DFT results

VPd5Au2 [I4/mmm]
functional: PBEsol
remark: doubtful: it relaxed to a cell whose proportions differ from the given one's by over 8%
density of states within about 0.4 eV of the Fermi level: 0.894 states/eV per atom

tetragonal ZrNiCuSi$_{2}$ [I$\bar{4}$m2], substitutional Y on the Zr site, substituted fraction x = 1/5
functional: r2SCAN+rVV10
density of states within about 0.4 eV of the Fermi level: 0.306 states/eV per atom